Within HSE06 ΔSCF on r2SCAN+rVV10 geometries, a Si atom (in H2ISi; bonded to 2 H and I, and to N of the surface) of reacted SiH2I2 (split into H2ISi (on Ga and N) and I (on Ga)) on GaN(10-10) (clean surface) (areal coverage of 1.01 per square nanometer) (remark: its lab check passed, but had no case like this; other products may be lower) is found to have a Si 2p3/2 core-level binding energy (CLBE, from the surface's pre-adsorption vacuum level, aligned to one measured peak) of 106.52 eV.
Within r2SCAN with a full core hole, an O atom (neighbours Ga at 1.92 Å (which has 4 O), Ga at 2.00 Å (5 O), In at 2.32 Å (6 O), In at 2.34 Å (6 O); 2.5 Å from the defect) at an O vacancy (charge +2; the missing O was bonded to 3 In and 1 Ga; nearest metals In at 2.0 Å, In at 2.0 Å, Ga at 2.2 Å, In at 2.6 Å and Ga at 3.7 Å) in amorphous In-Ga mixed oxide with a molar In-to-Ga ratio of 3:1 (1 eV smearing, energy calibration from the experimental ZnO peak position) (remark: such values missed their lab check; a learned potential made the glass) is found to have an oxygen K-edge photoabsorption onset (defined by σ reaching 0.25 Mb) of 532.10 eV, a centre of gravity of the oxygen K-edge X-ray absorption spectrum over 528–548 eV of 538.34 eV, a X-ray absorption peak energy E_p (O K edge, 1st of 2 peaks) of 533.9 eV and an O K-edge absorption peak energy (2nd of 2 peaks) of 538.7 eV.
The point defect Ag_Si in beta-trisilicon tetranitride [P63/m] (q = -2, S = 1/2, approximate Cs symmetry) was studied in HSE06, where its total silver spin population equals 0.42 electrons, its total nitrogen spin population equals 0.55 electrons and its total silicon spin population equals 0.03 electrons.
the reaction CH3C(C)NC(CH2)NC(CH2)CH2* → CH3C(C)NCCH2* + CH2C(CH2)N* on Al/Cu-terminated η2-CuAl(001) (axes b < c < a) was studied in RPBE//rev-vdW-DF2 (remark: not checked against measurements), where its surface reaction energy ΔE, each adsorbate in its own cell equals -0.70 eV.
O-site vacancy in 5:1 In:Ge amorphous oxide (cation atomic ratio) was studied in DD-PBE0 (remark: a learned potential made the glass; not checked against measurements), where its SD over sites of the lowest one-hop vacancy diffusion barrier, charge state +2 equals 0.32 eV.
A gain peak (mostly the umbrella of CH3 bonded to Ga) in the infrared difference spectrum (after less before, reacting groups only, field normal to the surface, 20 cm-1 line width) of the step O-GaMe2* + H2O → O-GaMe(OH)* + CH4 (earlier: GaMe3 binds at O-H and loses Me as CH4) on amorphous InGaZnO4 with 6.9 OH per nm² (1.2 nm² cell) was studied in r2SCAN+rVV10 (remark: not checked against measurements; one small patch, and a learned potential made the glass; the product may have lower forms), where its IR intensity gain per cell, expressed as a single line of equal peak height equals 1.3 km/mol.
A V_Hf-S_O pair in baddeleyite-type hafnium(IV) oxide (charge -1, spin 1/2, on the O site with 3 Hf at a mean 2.08 Å, about C1 symmetry, nucleus: O with 1 S at 1.61 Å and 2 Hf at 2.12 to 2.32 Å, 1.61 Å from the atom with the most spin) was studied in PBEsol on HSE06 geometries (remark: this charge is never the stable one), where its isotropic hyperfine interaction with the oxygen-17 nucleus equals -4.13 MHz, its axial component of the ¹⁷O hyperfine tensor, (A∥ − A_iso)/2 equals -16.5 MHz, its oxygen-17 quadrupole coupling constant (QCC) equals -8.81 MHz and its Voronoi spin population of the atom equals 0.102 electrons.
An N atom (bonded to 5 Ta at 2.02 to 2.32 Å; 2.3 Å from the defect's centre; 1.4 Å into the electrode from the electrode's outer plane) at interstitial O (3.2 Å into the electrode from the electrode's outer plane) in a stack of amorphous HfO2 between TaN(001) electrodes with 4.8 more O per nm² was studied in PBEsol ΔSCF on r2SCAN geometries (remark: atoms' shifts narrowly missed their lab check; one small model of the interface; the stack has a lower, rebuilt form; includes a wider rearrangement of the stack), where its Fermi-level-referenced N 1s binding energy (calibrated with one measured line) equals 397.31 eV, its shift in the nitrogen 1s binding energy from its average in the interior of the electrode in the structure without the defect equals -0.99 eV, its ΔE_init(N 1s) relative to the mean binding energy inside the electrode of the defect-free cell equals -1.06 eV and its N 1s final-state shift vs. the mean peak position in the electrode interior in the absence of the defect equals 0.07 eV.
Within PBEsol ΔSCF on r2SCAN+rVV10 geometries, an F atom (bonded to Nb; F-Nb 1.84 Å) of intact adsorbed NbF5 on pristine Cu(111) (areal coverage of 1.14 per square nanometer) (remark: its lab check passed, but had no case like this; a charge-transfer final state, so the main line may lie higher) is found to have a F 1s BE (vs. E_F, one-point calibration to experiment) of 685.41 eV.
Within r2SCAN+rVV10, the etch step (*Si)GeBr3 + HBr(g) → *SiH + GeBr4(g) (HBr breaking the last Ge-Si back bond) on H-terminated Si(111) (one H per surface Si atom) (lateral cell size: 1.15 nm²) (remark: its k-points omit Γ, so the gap may be too wide) is found to have a highest occupied orbital energy of the initial slab on the absolute vacuum scale of -5.66 eV, a lowest unoccupied level of the slab relative to the vacuum level before reaction of -4.23 eV, a vacuum-referenced energy of the slab's highest occupied state after reaction and desorption of any volatile product of -5.05 eV and a vacuum-aligned lowest unoccupied level of the product slab, free of gaseous products of -3.62 eV.
Within r2SCAN, lithium- and tantalum-codoped wurtzite GaN, with 16.7% and 16.7% of cation sites occupied, respectively (cell and ions relaxed to zero stress, one Ga32Li8Ta8N48 SQS cell, single ferroelectric domain) (remark: the same calculation in r2SCAN+rVV10 missed its lab check) is found to have a d31 piezoelectric coefficient of -2.5 pm/V and a d15 piezoelectric coefficient of -2.5 pm/V.
Within LDA on r2SCAN+rVV10 geometries, a substrate-free Hf0.5Zr0.5O2 film with a thickness of 8 cation layers, cut parallel to the (011) plane of the polar Pca21 crystal (1 HF adsorbed for every 37 Å² of each face, alternately stacked Hf and Zr planes, polar direction parallel to c) (remark: not checked against measurements; includes the effect of the field from its faces' net charge; the bare film is only metastable; it may have no barrier to the lower form; only metastable) is found to have a ΔE_ads per HF vs. the bare slab (exothermic if negative) of -2.648 eV.
the surface reaction SiCl3CH3_ads → CH3_ads + SiCl3_ads over Co(0001) was studied in optB88-vdW//rev-vdW-DF2 (remark: not checked against measurements), where its surface reaction energy ΔE, each adsorbate in its own cell equals -0.57 eV.
Within rev-vdW-DF2, the reaction Rh(acac)(cod)* + O* → Rh(CH3C(O)CHC(CH2)O)(cod)* + OH* on Rh(111) precovered with 5.1 O per nm² (1.57 nm² cell, acac: acetylacetonate, cod: 1,5-cyclooctadiene) (remark: this method missed its lab check on clean surfaces' barriers; the clean surface's cell may differ in width) is found to have a change in transition-state energy from the clean surface, with both energies relative to the gas of 1.05 eV.
Within DD-RSH-CAM, Zn-site K in MgZn$_{3}$Se$_{4}$ (magnesium zinc selenide) [P$\bar{4}$3m] (alloy with ordered site occupancies) (remark: this charge state isn't settled) is found to have a d_min(K–Se), q = +3 of 2.94 Å, a magnitude of the K displacement from its lattice site for defect charge +3 of 1.45 Å, a d_min(K–Se), q = +1 of 2.90 Å, a magnitude of the K displacement from its lattice site for defect charge +1 of 1.81 Å, a d_min(K–Se), q = 0 of 2.90 Å and a magnitude of the K displacement from its lattice site for defect charge 0 of 0.45 Å.
A V_Al-Ga_Al pair in 2H-aluminium nitride (q = 0, S = 3/2, approximate Cs symmetry) was studied in DD-PBE0 on HSE06 geometries, where its total aluminum spin population equals 0.01 electrons, its total gallium spin population equals 0.00 electrons and its total nitrogen spin population equals 2.99 electrons.